First-principles data

alpha-quartz SiO2, (As_Si + O_i) complex, q = +1
functional: r2SCAN
q_Bader(O) for one atom 4.0 Å from the defect center: -1.61 e